Computed values

| Compound | Symmetry | System | Method | Remark | Result |
|---|---|---|---|---|---|
| Rh₂Co₃ | I4/mmm, no. 139 | - | WC | - | electronic DOS in a window of about ±0.2 eV centered on the Fermi energy 1.302 states/eV per atom; spin polarization near the Fermi level -23.98 %; maximum local spin moment 1.784 μ_B |
| RuCo2Pt5Ni2 | P2/m | - | PBEsol+SOC | - | electronic DOS in a window of about ±0.2 eV centered on the Fermi energy 1.292 states/eV per atom; maximum local spin moment 1.792 μ_B; maximum on-site orbital magnetic moment (absolute value) 0.077 μ_B |
| LaRu₂FeO₆ | R3, no. 146 | - | OFR2 | - | electronic DOS in a window of about ±0.2 eV centered on the Fermi energy 0.967 states/eV per atom; spin polarization near the Fermi level 0.39 %; maximum local spin moment 3.723 μ_B |
| Sc₂AsSb | P4/mmm, no. 123 | - | TM | - | electronic DOS in a window of about ±0.2 eV centered on the Fermi energy 0.138 states/eV per atom; energy difference ΔE with respect to the P63/mmc phase 61.19 meV per atom |
| Sn₂Hg₃Se₂Te₃ | C2/m, no. 12 | - | revTPSS | - | electronic DOS in a window of about ±0.2 eV centered on the Fermi energy 0.313 states/eV per atom |
| HfTiMo₂Si₄ | Pmm2, no. 25 | 1.5 GPa | r2SCAN+rVV10 | - | electronic DOS in a window of about ±0.2 eV centered on the Fermi energy 0.415 states/eV per atom |
| CsKGa2Pb2 | P4mm | - | r2SCAN | doubtful: the k-mesh, or the interpolation on it, may be too coarse | electronic DOS in a window of about ±0.2 eV centered on the Fermi energy 0.216 states/eV per atom |
| NiCu₂Sn₄ | R3̄m, no. 166 | - | PBEsol | - | electronic DOS in a window of about ±0.2 eV centered on the Fermi energy 0.395 states/eV per atom |
| Zr₄SnC₂Se | P6̄m2, no. 187 | biaxially strained by -1.5% in the (0001) plane | LDA | - | electronic DOS in a window of about ±0.2 eV centered on the Fermi energy 0.343 states/eV per atom |
| PtPdZnGa | P4mm, no. 99 | - | r2SCAN+SOC | - | electronic DOS in a window of about ±0.2 eV centered on the Fermi energy 0.262 states/eV per atom; ⟨v_F⟩ 8.715 10⁵ m/s |
| TaMo7 | Immm | - | N12 | - | electronic DOS in a window of about ±0.2 eV centered on the Fermi energy 0.556 states/eV per atom |
| SrCrF₆ | R3̄m, no. 166 | - | r2SCAN | doubtful: the run may have ended in a false, metastable or unconverged electronic or spin state | electronic DOS in a window of about ±0.2 eV centered on the Fermi energy 0.596 states/eV per atom; spin polarization near the Fermi level 100 % |
| V₂NbIr₃ | P4/mmm, no. 123 | - | vdW-DF-C09 | - | electronic DOS in a window of about ±0.2 eV centered on the Fermi energy 1.006 states/eV per atom |
| ZrRuMnAl | F4̄3m, no. 216 | - | PBEsol | - | electronic DOS in a window of about ±0.2 eV centered on the Fermi energy 1.098 states/eV per atom; ⟨v_F⟩ 1.679 10⁵ m/s; spin polarization near the Fermi level -90.62 %; Hill shear modulus 80.45 GPa; E_Hill 209.2 GPa; elastic modulus C11 256.2 GPa |
| Mn2Co3Sn | P-3m1 | - | r2SCAN | - | electronic DOS in a window of about ±0.2 eV centered on the Fermi energy 0.514 states/eV per atom; spin polarization near the Fermi level 17.33 %; maximum local spin moment 3.309 μ_B |
| MoPt₂ | Immm, no. 71 | +2% (010) biaxial strain, out-of-plane dimension fixed | r2SCAN | - | electronic DOS in a window of about ±0.2 eV centered on the Fermi energy 0.621 states/eV per atom; ⟨v_F⟩ 5.226 10⁵ m/s; elastic strain energy 22.76 meV per atom; half-trace of the in-plane stress tensor (compression negative) 11.43 GPa |
| La2AuCdSi2 | P-6m2 | - | r2SCAN | - | electronic DOS in a window of about ±0.2 eV centered on the Fermi energy 0.736 states/eV per atom |
| La₂InGa | P4/mmm, no. 123 | - | LDA | - | electronic DOS in a window of about ±0.2 eV centered on the Fermi energy 0.630 states/eV per atom; ⟨v_F⟩ 3.223 10⁵ m/s |
| Zr2TiMoSi4 | Pm | - | PBEsol | - | electronic DOS in a window of about ±0.2 eV centered on the Fermi energy 0.578 states/eV per atom |
| Ti4SnSiC2 | P-6m2 | +1% uniaxial strain along [11-20], other dimensions held | LDA | - | electronic DOS in a window of about ±0.2 eV centered on the Fermi energy 0.418 states/eV per atom |
| Hf5TaVC3 | P3m1 | - | r2SCAN+SOC | - | electronic DOS in a window of about ±0.2 eV centered on the Fermi energy 0.401 states/eV per atom; maximum local spin moment 2.060 μ_B; maximum on-site orbital magnetic moment (absolute value) 0.048 μ_B |
| YNiGe2 | Cmcm | - | PBEsol | - | electronic DOS in a window of about ±0.2 eV centered on the Fermi energy 0.410 states/eV per atom |
| WTi₂Al₃ | Amm2, no. 38 | - | LDA | - | electronic DOS in a window of about ±0.2 eV centered on the Fermi energy 0.718 states/eV per atom |
| ZrMo₂ | Fd3̄m, no. 227 | constrained to the ZrCo₂ lattice | r2SCAN+rVV10 | - | electronic DOS in a window of about ±0.2 eV centered on the Fermi energy 0.564 states/eV per atom |
| BaNi₂Si | R3m, no. 160 | - | vdW-DF2 | - | electronic DOS in a window of about ±0.2 eV centered on the Fermi energy 0.867 states/eV per atom |
| CuNiO₂ | I4₁22, no. 98 | biaxially strained by +3% in the (100) plane | MS-B86bl | - | electronic DOS in a window of about ±0.2 eV centered on the Fermi energy 0.618 states/eV per atom |
| MgZrPd₂ | Cmmm, no. 65 | - | LDA | - | electronic DOS in a window of about ±0.2 eV centered on the Fermi energy 0.662 states/eV per atom |
| YCo | Cmcm, no. 63 | -3% uniaxial strain parallel to [100] | WC | - | electronic DOS in a window of about ±0.2 eV centered on the Fermi energy 0.883 states/eV per atom; ⟨v_F⟩ 1.708 10⁵ m/s; elastic strain energy 3.097 meV per atom; uniaxial normal stress (compression negative) -1.734 GPa |
| Ti5MoCu2 | I4/mmm | - | vdW-DF-C09 | - | electronic DOS in a window of about ±0.2 eV centered on the Fermi energy 1.348 states/eV per atom |
| AgCu₃ | C2/m, no. 12 | biaxially strained by +2.4% in the (001) plane | r2SCAN | - | electronic DOS in a window of about ±0.2 eV centered on the Fermi energy 0.294 states/eV per atom; ⟨v_F⟩ 10.42 10⁵ m/s; elastic strain energy 4.239 meV per atom; half-trace of the in-plane stress tensor (compression negative) 2.008 GPa |
| B31 rhodium germanide | - | shear strain of +2.25% between the [010] and [001] directions | r2SCAN | - | electronic DOS in a window of about ±0.2 eV centered on the Fermi energy 0.455 states/eV per atom; elastic strain energy 1.953 meV per atom; tangential stress 1.818 GPa |
| BeAu₂SiTe₄ | I4̄2m, no. 121 | - | AM05 | - | electronic DOS in a window of about ±0.2 eV centered on the Fermi energy 0.107 states/eV per atom |